Computed values

Calculations on a freestanding rutile-type TiO2 (P42/mnm) nanosheet with (001) faces and a thickness of 10 cation layers (2×2 supercell, on each face 2 × (3 O → 2 N) per 84 Å²) with r2SCAN+rVV10 (remark: not checked against measurements) yield an average metal–oxygen bond distance for O bonded to 3 cations on the side with the lower vacuum level of 2.01 Å and an average Bader charge of 3-fold cation-coordinated oxygen at the lower-vacuum-level surface of -1.21 e.